Simulation summary

Q: What does r2SCAN meta-GGA give for cubic cobalt aluminide (Pm-3m, no. 221) ([100] tensile deformation with full transverse and shear relaxation) (remark: run without spin, though a magnetic state lies lower at the highest stress; past the first instability in r2SCAN)?
A: The minimum acoustic wave modulus ρv_min² (27.5% strain in tension) is 39.3 GPa, the minimum acoustic wave modulus ρv_min² (30% strain in tension) is 34.6 GPa, the minimum acoustic wave modulus ρv_min² (35% strain in tension) is 15.5 GPa and the minimum acoustic wave modulus ρv_min² (55% strain in tension) is -43.4 GPa.

Q: What does r2SCAN meta-GGA give for tetragonal titanium dioxide (P42/mnm, no. 136) (rutile-type, tension parallel to [110] (other stress components fully relaxed)) (remark: past the first instability in r2SCAN)?
A: The minimum acoustic wave modulus ρv_min² (1% strain in tension) is 46.6 GPa, the minimum acoustic wave modulus ρv_min² (2.5% strain in tension) is 46.4 GPa, the minimum acoustic wave modulus ρv_min² (5% strain in tension) is 44.9 GPa, the minimum acoustic wave modulus ρv_min² (7.5% strain in tension) is 42.3 GPa and the minimum acoustic wave modulus ρv_min² (12.5% strain in tension) is 36.9 GPa.

Task: estimate the r2SCAN meta-GGA result for cubic vanadium carbide (Fm-3m, no. 225) ([111] tensile deformation with full transverse and shear relaxation) (remark: run without spin, though a magnetic state lies lower at the highest stress; past the first instability in r2SCAN).
Answer: minimum acoustic wave modulus ρv_min² (10% strain in tension) 127.8 GPa, minimum acoustic wave modulus ρv_min² (17.5% strain in tension) 26.7 GPa and minimum acoustic wave modulus ρv_min² (27.5% strain in tension) -37.5 GPa

Task: estimate the r2SCAN meta-GGA result for cubic ruthenium (Fm-3m, no. 225) (under uniaxial compression along [100], all other stress components relaxed) (remark: run without spin, though a magnetic state lies lower at the highest stress; past the first instability in r2SCAN).
Answer: lowest elastic wave modulus when strained 10% in compression 119.5 GPa, lowest elastic wave modulus when strained 12% in compression 83.2 GPa and lowest elastic wave modulus when strained 14% in compression 45.6 GPa

Q: What does r2SCAN meta-GGA give for cubic gallium antimonide (F-43m, no. 216) (biaxial tension, ε_xx = ε_yy, σ_zz = 0, z ⊥ (110))?
A: The minimum acoustic tensor eigenvalue ρv² under 14% biaxial strain is 8.7 GPa.

Q: What does r2SCAN meta-GGA give for cubic zirconium nitride (Fm-3m, no. 225) (under hydrostatic tension)?
A: The minimum Christoffel stiffness over all directions and polarisations (4% mean linear strain) is 105.6 GPa and the minimum Christoffel stiffness over all directions and polarisations (6% mean linear strain) is 68.3 GPa.

Q: What does r2SCAN meta-GGA give for cubic ruthenium monosilicide (Pm-3m, no. 221) (sheared along [001] on the (110) plane with hydrostatic pressure held at 4 GPa, remaining stresses relaxed, stress and strain referenced to the hydrostatically compressed crystal)?
A: The minimum eigenvalue of the acoustic tensor at 7% shear strain is 88.3 GPa and the minimum eigenvalue of the acoustic tensor at 10.5% shear strain is 79.9 GPa.